Simulation summary

At the r2SCAN with semicore states level, an In atom (bonded to 5 O at 1.99 to 2.35 Å) in low-density amorphous structure of InGaZnO₄ at 5.24 grams per cubic centimetre (non-defective cell, melt-quench realization 4) (remark: such values missed their lab check, which had only other elements; a learned potential made the glass; the sign means little, as η is near 1) shows an indium-115 quadrupolar coupling C_Q of -233 MHz.